First-principles data

Ti(HBr)NBr on N/Ti-terminated TiN(100)
functional: rev-vdW-DF2
d(Ti_ads–N_surf), shortest: 2.00 angstrom
minimum Ti-Ti bond length between adsorbate and surface: 2.75 angstrom
d(Br_ads–Ti_surf), shortest: 2.82 angstrom
d(N_ads–Ti_surf), shortest: 1.89 angstrom
maximum Ti-Br bond length within the adsorbate: 2.60 angstrom
Br-H bond length of the adsorbed species: 1.54 angstrom